Computed values

formula	method	remark	result
film of P-3m1 GST(0001) on Pnma germanium selenide (001)	r2SCAN+rVV10 with HSE06 band edges	-	valence band offset (Ge2Sb2Te5 relative to GeSe) 0.02 eV; conduction band offset (Ge2Sb2Te5 relative to GeSe) -0.98 eV
film of I-42d silver gallium selenide (110) on I-42d silver indium sulfide (110), lattice match 3	r2SCAN+rVV10 with HSE06 band edges	this method missed its lab check	valence band offset (AgGaSe2 relative to AgInS2) 0.43 eV; conduction band offset (AgGaSe2 relative to AgInS2) 0.37 eV
film of P4_2/mnm magnesium fluoride (100) on R-3m cuprous chromite (1-102)	r2SCAN+rVV10 with HSE06 band edges	-	valence band offset (MgF2 relative to CuCrO2) -5.27 eV; conduction band offset (MgF2 relative to CuCrO2) 1.10 eV
P-3m1 ZrS2(0001) on P-3m1 ThCu2P2(0001)	r2SCAN+rVV10 with HSE06 band edges	-	valence band offset (ZrS2 relative to ThCu2P2) -0.85 eV; conduction band offset (ZrS2 relative to ThCu2P2) 0.48 eV
F-43m GaSb(110) on P-3m1 TiS2(0001)	r2SCAN+rVV10 with HSE06 band edges	-	valence band offset (GaSb relative to TiS2) 0.25 eV; conduction band offset (GaSb relative to TiS2) 0.25 eV
P-3m1 CaZn2As2(10-11) on P-62m SrP(10-10)	r2SCAN+rVV10 with HSE06 band edges	-	valence band offset (CaZn2As2 relative to SrP) 0.05 eV; conduction band offset (CaZn2As2 relative to SrP) 0.13 eV
R3m MoS2(0001) on P63/mmc K3P(0001)	r2SCAN+rVV10 with HSE06 band edges	-	valence band offset (MoS2 relative to K3P) -0.62 eV; conduction band offset (MoS2 relative to K3P) -0.08 eV
film of Fm-3m magnesium silicide (110) on Ama2 Sr2GeSe4(100)	r2SCAN+rVV10 with HSE06 band edges	-	valence band offset (Mg2Si relative to Sr2GeSe4) 2.38 eV; conduction band offset (Mg2Si relative to Sr2GeSe4) 0.29 eV
film of Fm-3m magnesium selenide (100) on Fm-3m barium selenide (100)	r2SCAN+rVV10 with HSE06 band edges	-	valence band offset (MgSe relative to BaSe) 0.13 eV; conduction band offset (MgSe relative to BaSe) 0.00 eV
film of P3_121 tellurium(10-10) on I4/mmm Sr4P2O(101)	r2SCAN+rVV10 with HSE06 band edges	-	valence band offset (Te relative to Sr4P2O) 0.49 eV; conduction band offset (Te relative to Sr4P2O) -1.00 eV
film of P4/nmm SrTiN2(001) on F-43m SiGe(110)	r2SCAN+rVV10 with HSE06 band edges	-	valence band offset (SrTiN2 relative to SiGe) -0.23 eV; conduction band offset (SrTiN2 relative to SiGe) 0.68 eV
film of I-42d silver aluminum telluride (110) on F-43m indium arsenide (110), lattice match 2	r2SCAN+rVV10	this method missed its lab check	valence band offset (AgAlTe2 relative to InAs) -0.05 eV; conduction band offset (AgAlTe2 relative to InAs) 1.50 eV